DFT results

We ran r2SCAN meta-GGA on GaCoDy₃Se₇(101̄0) [P6₃, No. 173] (terminated by half a layer of Co over Se, Se, Se, Dy, Dy, Se, GaSe, Dy, Se, Se, Se, Se, Dy, GaSe, Se, Dy, Dy, Se, Se, Se and 2 Co, from the bulk band edges) (remark: 4f levels left out) and found that its E_vac − E_VBM is 5.7 eV.
We ran HSE06 hybrid DFT on the (001) surface of PtS [P42/m] (ending in half a plane of Pt over 2 S, from the bulk band edges) and found that its E_vac − E_VBM is 6.6 eV.
We ran r2SCAN meta-GGA on the (001) surface of Sr4ZrTi3O12 [P4/mmm] (ending in ZrO2 over SrO, from the bulk band edges) and found that its E_vac − E_VBM is 5.0 eV.
When Ni₂BaS₄(100) [P2₁/m, No. 11] (terminated by S over S and 2 Ni, from the bulk band edges) is calculated with HSE06 hybrid DFT, the E_vac − E_VBM is 6.1 eV.
When GaInCu₂Se₄(101) [I4̄, No. 82] (terminated by Se over Ga, from the bulk band edges) is calculated with r2SCAN meta-GGA, the E_vac − E_VBM is 5.2 eV.
We ran r2SCAN meta-GGA on VKO₃(100) [Pbcm, No. 57] (terminated by O over O, V and O, from the bulk band edges) and found that its E_vac − E_VBM is 8.9 eV.
When CuLaOTe(001) [P4/nmm, No. 129] (terminated by half a layer of Cu over Te, from the bulk band edges) is calculated with HSE06 hybrid DFT, the E_vac − E_VBM is 5.3 eV.
We ran HSE06 hybrid DFT on the (10-11) surface of BaGe4O9 [P321] (ending in half a plane of O over Ge2O3, from the bulk band edges) and found that its E_vac − E_VBM is 8.7 eV.
We ran HSE06 hybrid DFT on TiBO₃(111) [C2/c, No. 15] (terminated by O over TiBO, from the bulk band edges) and found that its E_vac − E_VBM is 5.5 eV.
When RuLiF₆(101̄4) [R3̄, No. 148] (terminated by F over F, from the bulk band edges) is calculated with HSE06 hybrid DFT, the E_vac − E_VBM is 10.6 eV.
When ordered In₀.₅Al₀.₅N(100) [Pna2₁, No. 33] (terminated by InN over Al, from the bulk band edges) is calculated with r2SCAN meta-GGA, the E_vac − E_VBM is 5.8 eV.
We ran HSE06 hybrid DFT on UBaO₄(010) [Pbcm, No. 57] (terminated by half a layer of O over Ba, from the bulk band edges) and found that its E_vac − E_VBM is 5.8 eV.
When Y₁₁Gd₅O₂₄(001) [P1, No. 1] (terminated by Y₃O₄ over GdO₂, from the bulk band edges) is calculated with r2SCAN meta-GGA, the E_vac − E_VBM is 4.9 eV.
We ran r2SCAN meta-GGA on ordered ZnSe₀.₂S₀.₈(1110) [I4̄m2, No. 119] (terminated by Zn₅SeS₄ over Zn₅SeS₄, from the bulk band edges) and found that its E_vac − E_VBM is 6.2 eV.
We ran r2SCAN meta-GGA on RhBO₃(0001) [R3̄c, No. 167] (terminated by half a layer of Rh over BO₃, from the bulk band edges) and found that its E_vac − E_VBM is 5.8 eV.
We ran r2SCAN+rVV10 on V₂O₅(011) [Pnma, No. 62] (terminated by O over V, from the bulk band edges) and found that its E_vac − E_VBM is 9.3 eV.
When TiBaO₃(112̄0) [P6₃/mmc, No. 194] (terminated by half a layer of O over O, from the bulk band edges) is calculated with HSE06 hybrid DFT, the E_vac − E_VBM is 6.8 eV.
When the (201) surface of Cu2CdSiSe2S2 [C2] (ending in Cu over Se, from the bulk band edges) is calculated with HSE06 hybrid DFT, the E_vac − E_VBM is 5.8 eV.
When the (20-1) surface of InSb2S4Cl [C2/m] (ending in half a plane of S over Sb2Cl, from the bulk band edges) is calculated with HSE06 hybrid DFT, the E_vac − E_VBM is 6.1 eV.
We ran HSE06 hybrid DFT on the (010) surface of Sr16Cu8O23 [P-1] (ending in O (out of SrO) over Cu, Sr (out of SrO), O (out of SrO), O, Sr, O, Sr (out of SrO) and Cu, from the bulk band edges) and found that its E_vac − E_VBM is 5.0 eV.
When the (010) surface of CuSb6O8(SO4)2 [P-1] (ending in 2 O over Sb, from the bulk band edges) is calculated with HSE06 hybrid DFT, the E_vac − E_VBM is 7.4 eV.
When the (0001) surface of Mo2Se3S [P-6m2] (ending in Se over Mo, Se and S, from the bulk band edges) is calculated with r2SCAN+rVV10, the E_vac − E_VBM is 5.3 eV.
We ran r2SCAN+U on MoTiSr₂O₆(100) [C2/m, No. 12] (terminated by 2 O over Sr₂TiMoO₂, from the bulk band edges) and found that its E_vac − E_VBM is 4.8 eV.
When the (001) surface of HgCu₂CaBa₂O₆ (Hg1212) (terminated by O over Ba, from the bulk band edges) is calculated with HSE06 hybrid DFT, the E_vac − E_VBM is 3.7 eV.
We ran r2SCAN meta-GGA on the (001) surface of KDy(CO3)2 [C2/c] (ending in O over O and O, from the bulk band edges) (remark: 4f levels left out) and found that its E_vac − E_VBM is 7.0 eV.
When PtN₂(110) [Pa3̄, No. 205] (terminated by PtN₂ (out of Pt₂N₂) over N, from the bulk band edges) is calculated with r2SCAN meta-GGA, the E_vac − E_VBM is 5.3 eV.
When the (010) surface of Rb2Li2GeO4 [P-1] (ending in O over Rb, from the bulk band edges) is calculated with r2SCAN meta-GGA, the E_vac − E_VBM is 4.0 eV.
We ran HSE06 hybrid DFT on ScY₂N₃(101) [Immm, No. 71] (terminated by YN over ScN, from the bulk band edges) and found that its E_vac − E_VBM is 3.6 eV.
We ran HSE06 hybrid DFT on Bi₂Ba₂O₂Se₃(201̄) [C2/m, No. 12] (terminated by Se over Bi, from the bulk band edges) and found that its E_vac − E_VBM is 5.2 eV.
We ran r2SCAN meta-GGA on the (10-1) surface of Gd2Si2O7 [P21/c] (ending in O over O, O and O, from the bulk band edges) and found that its E_vac − E_VBM is 7.7 eV.
When SrS(110) [Pm3̄m, No. 221] (terminated by SrS over SrS, from the bulk band edges) is calculated with r2SCAN meta-GGA, the E_vac − E_VBM is 4.1 eV.
We ran HSE06 hybrid DFT on the (010) surface of Rb3NpO4(OH)2·H2O [P21/c] (ending in OH over RbH, from the bulk band edges) and found that its E_vac − E_VBM is 6.1 eV.